- tetragonal intermetallic Hf₄FeGa (space group P4/mcc): MACE-MPA-0 (machine-learned potential) (remark: without LO-TO splitting) ω_max(Γ) 268 cm^-1